Calculated properties

Crystal; Method; Result
V2Ga5 on AlSb(001); r2SCAN; specific interface energy γi 1.10 J/m^2
orthorhombic CaNb2O4(010)/aragonite-type LaBO3(011); r²SCAN+rVV10 with HSE06 band edges; "ΔEv (CaNb2O4 relative to LaBO3) 4.21 eV; ΔEc (CaNb2O4 relative to LaBO3) -0.43 eV"